Calculated properties

Q: What does DFT-r2SCAN give for Cu3 F12 K2 Mg1 (space group R-3m, No. 166)?
A: The average volume per atom is 14 A^3/atom.

Q: What does DFT-r2SCAN give for Ba3Sr2In4 (space group P-3m1)?
A: The average volume per atom is 38 A^3/atom.